First-principles data

Within r2SCAN meta-GGA, Y2ScCu3Al3 (space group Amm2) is found to have a net spin moment of 0.00 μ_B/atom.
BaClF (space group F-43m) was studied in r2SCAN0, where its net spin moment equals 0.00 μ_B/atom.
Experimentally, CrCl2 (Pnnm) has an ordered moment of 3.68 μB (for Cr, 4.2 K). Within r2SCAN+U+rVV10, chromium(II) chloride (space group I4/mcm) is found to have a maximum on-site magnetic moment of 3.34 Bohr magnetons, a magnetic polarization J of 0.00 T and an energetic preference for ferromagnetism over the lowest-lying alternative ordering of -51.1 meV per magnetic atom.
CuMnVO4 (space group Cmcm) was studied in r2SCAN+rVV10, where its maximum on-site magnetic moment equals 4.06 Bohr magnetons, its magnetic polarization J equals 0.00 T and its energetic preference for ferromagnetism over the lowest-lying alternative ordering equals -17 meV per magnetic atom.
Measurements on SeO3 (P-421c) find a formation enthalpy of -163.1 kJ/mol (298.15 K, solution calorimetry). selenium trioxide (space group I-4) was studied in r2SCAN+D4, where its formation energy per atom equals -0.39 eV/atom.
Within r2SCAN meta-GGA, Li3Br2Cl (space group P-3m1) is found to have a net spin moment of 0.00 μ_B/atom.
Within r2SCAN meta-GGA, V2Co3Si (space group P63/mmc) is found to have a maximum on-site magnetic moment of 1.45 Bohr magnetons, a magnetic polarization J of 0.00 T, an absolute spin polarisation at the Fermi level of 0.0 % and an energetic preference for ferromagnetism over the lowest-lying alternative ordering of -24 meV per magnetic atom.
Within r2SCAN meta-GGA, U2OsC2 (space group I4/mmm) is found to have a shear modulus of elasticity of 61 GPa and a Young's modulus of 165 GPa.
LuAuSn (space group F-43m) was studied in r2SCAN meta-GGA, where its formation energy per atom equals -0.88 eV/atom.
Zr3Pt2CuAl3 (space group P-62m) was studied in r2SCAN meta-GGA, where its mass density equals 8.58 g/cc, its energy relative to competing phases equals 30 meV/atom, its E_coh equals 5.68 eV/atom and its N(EF) equals 0.49 per eV per atom.
Within r2SCAN meta-GGA, CuNiCr4S8 (space group F-43m) is found to have a formation energy per atom of -0.90 eV/atom.
half-Heusler SmPtSb was studied in GGA-PBE, where its mass density equals 10.30 g/cc and its energy relative to competing phases equals -129 meV/atom.
CsBeSbF6 (space group P21) was studied in r2SCAN meta-GGA, where its mean atomic volume equals 18.5 Å³ per atom.
Within r2SCAN meta-GGA, CuInO(AsO4) (space group C2/c) is found to have a mass density of 5.45 g/cc and an E_coh of 4.26 eV/atom.
RbTl4F5 (space group I-4) was studied in PBE0, where its mean atomic volume equals 23.2 Å³ per atom.
Within r2SCAN meta-GGA, V6PdPt (space group Pm-3) is found to have a mean atomic volume of 13.8 Å³ per atom.
Within GGA-PBE, elpasolite Rb2NaBiF6 is found to have a shear modulus of elasticity of 15.6 GPa and a Young's modulus of 40 GPa.
ZnInGaTe4 (space group I-4) was studied in HSE06 hybrid DFT, where its calculated band gap Eg equals 1.79 eV.
Within r2SCAN meta-GGA, PtAuIn4 (space group P4/mmm) is found to have a formation energy per atom of -0.47 eV/atom.
Y2GaGe2 (space group Immm) was studied in r2SCAN meta-GGA, where its mass density equals 6.06 g/cc, its energy relative to competing phases equals 36 meV/atom, its E_coh equals 4.57 eV/atom and its N(EF) equals 0.44 per eV per atom.
Within r2SCAN+U, NiCoOF3 (space group Pmn21) is found to have a net spin moment of 0.00 μ_B/atom.
LaO2H (space group I4/mcm) was studied in HSE06 hybrid DFT, where its calculated smallest direct band-gap energy Eg,dir equals 2.94 eV.
Within r2SCAN+U, Sr5V2P2O6 (space group P63/mmc) is found to have a formation energy per atom of -2.26 eV/atom.
Within r2SCANh, Li2YScO4 (space group I-4m2) is found to have a calculated band gap Eg of 5.63 eV.